We ran GGA-PBE on Al6P2SbAs3 [Cm] and found that its energy of mixing ΔE_mix (reference states: Al3PAs2 and Al3PSb2, both in space group Cm) is 14.37 meV atom⁻¹.